Computed values

mBEEF run on Ir3Ni7 (C2/m) finished: DOS within ~0.4 eV of E_F = 1.503 states/eV per atom
HSE run on monoclinic V5Se2S2 (C2/m), neutral antisite vanadium on the selenium sublattice, supercell of 27 atoms finished: DOS within ~0.4 eV of E_F = 0.438 states/eV per atom
GGA-PBEsol run on Ti5In (P-62m), neutral In vacancy, 36-atom cell finished: DOS within ~0.4 eV of E_F = 1.271 states/eV per atom
r²SCAN+SOC run on famatinite Cu3SbS4 finished: DOS within ~0.4 eV of E_F = 0.242 states/eV per atom